DFT results

PbTeO$_{3}$ (space group P4$_{1}$), (101) surface by r2SCAN (remark: may be polar) => surface energy σ 0.42 J/m2
Zr6RuBi2 (space group P-62m), (10-10) surface by r2SCAN => surface energy σ 1.25 J/m2
TlMn2Cl6 (space group P-31m), (11-24) surface by r²SCAN+U+rVV10 (remark: perhaps lowered by a distortion) => surface energy σ 0.28 J/m2
SrBiMn$_{2}$O$_{6}$ (space group I4mm), (001) surface by r2SCAN => surface energy σ 0.80 J/m2
Nb$_{11}$W$_{5}$ (space group Pm-3m), (110) surface by r2SCAN => surface energy σ 2.60 J/m2
W$_{5}$Ge$_{3}$ (space group I4/mcm), (001) surface by r2SCAN => surface energy σ 1.66 J/m2
Sr$_{3}$Au$_{2}$ (space group R-3), (10-11) surface by r2SCAN => surface energy σ 0.47 J/m2
Sc$_{2}$GeTe$_{4}$ (space group C2/m), (100) surface by r2SCAN => surface energy σ 0.11 J/m2